Simulation summary

rVV10 predicts that a 2D sheet of MnPd2O6 (manganese palladium oxide) (space group No. 162) (1L nanosheet) has a net magnetic moment μ of 0.3 μB/atom.

DFT (LDA) gives a (110) slab of VSnO4 (vanadium tin oxide) (space group No. 109) (film 6.9 angstroms in thickness) a net magnetic moment μ of 0.1 μB/atom.